DFT results

Compound & Space group & Case & Method & Remark & Result \\
\hline
fcc Kr & Fm-3m & - & HSE06+D3 & doubtful & m$_{h}$* (harmonic average over directions) 2.783 m_e \\
ZrTeSe$_{4}$ & C2/m, #12 & +3% biaxial strain in (100), no Poisson relaxation & GW (G₀W₀@r2SCAN) & - & calculated VBM–CBM gap 1.00 eV \\